Calculated properties

| crystal | case | functional | remark | result |
|---|---|---|---|---|
| reaction AlH(hfac)* → AlH* + hfac* on Al/Cu-terminated θ-CuAl2(101) | hfac: hexafluoroacetylacetonate | harmonic transition-state theory on r2SCAN+rVV10//rev-vdW-DF2 | the same calculation in rev-vdW-DF2 missed its lab check on barriers; the saddle has no imaginary mode on a rigid slab | log10(k_f/s⁻¹) at 200 °C -1.2; log10(k_f/s⁻¹) at 300 °C 1.4; log10(k_f/s⁻¹) at 400 °C 3.2 |
| the second transition state in the aqueous cleavage of the Al-P bond of Al(OH)2(H2O)-PH2 (a cluster model of AlP) by HCl | 3 further explicit waters, etchant at 1 mol/L, its parts already together, a path on which the metal first binds the new group; at this point: H transfer | B3LYP-D4/C-PCM | - | distance between the central Al and the leaving P 2.390 Å; absolute value of the imaginary frequency 1156 cm^-1 |